Th3Ni3Sb4 in I-43d was studied in r2SCANh, where its calculated smallest valence-to-conduction band separation at the same k-point equals 1.35 eV, its bandgap calculated with spin–orbit coupling (SOC) equals 1.11 eV and its ρ equals 10.22 g/cm^3. Within HSE, RbInO2 in R-3m is found to have a calculated smallest valence-to-conduction band separation at the same k-point of 3.79 eV and a bandgap calculated with spin–orbit coupling (SOC) of 3.61 eV. ordered Cs0.5K1.5SnCl4 in P1, no. 1 was studied in HSE, where its calculated smallest valence-to-conduction band separation at the same k-point equals 4.14 eV and its bandgap calculated with spin–orbit coupling (SOC) equals 3.81 eV. Within HSE, Sn3I4Br2 in Fdd2 is found to have a calculated smallest valence-to-conduction band separation at the same k-point of 2.54 eV. ordered Ge0.6Si0.4 in P4_12_12, no. 92 was studied in HSE, where its calculated smallest valence-to-conduction band separation at the same k-point equals 2.30 eV and its bandgap calculated with spin–orbit coupling (SOC) equals 1.88 eV. In experiments on Ge0.6Si0.4 (alloy, amorphous), the optical gap is 1.53 eV (film, hydrogenated (about 10 at.% H), E04 gap (absorption 10^4 cm-1), photothermal deflection spectroscopy). Mg4SbTe2Br in I-42m was studied in HSE, where its calculated smallest valence-to-conduction band separation at the same k-point equals 2.47 eV and its bandgap calculated with spin–orbit coupling (SOC) equals 2.27 eV. dimercury sulfate in P2/c, no. 13 was studied in r²SCAN, where its calculated smallest valence-to-conduction band separation at the same k-point equals 3.22 eV. CuYCaBaTeSe3 in Cmc2_1, no. 36 was studied in HSE, where its calculated smallest valence-to-conduction band separation at the same k-point equals 2.16 eV and its bandgap calculated with spin–orbit coupling (SOC) equals 1.59 eV.